{"formula": "Rh3Cu4", "sg": "I4/mmm", "case": "(110) surface, 5.7 Å film", "xc": "PET-OMat-S (machine-learned potential)", "specific surface energy [J m-2]": 2.0}
{"formula": "Zr6B2CS3(100) surface", "sg": "C2/m", "case": "22.5 Å thick", "xc": "WC", "remark": "doubtful: it includes the strain energy of another functional's geometry", "specific surface energy [J m-2]": 1.4}